DFT results

With HISS, we obtain for the V(Si)–Hᵢ pair in β-trisilicon tetranitride in P6₃/m, hexagonal (total magnetic moment 1 μB for q = -2 and 0 μB for q = -3) (remark: one charge is never the lowest (negative U); such values missed their lab check) a PL FWHM (0 K, electron capture, initial charge -2) of 0.66 eV and a photoluminescence linewidth at 0 K for recombination of a valence-band hole with the defect in charge state -3 of 0.59 eV.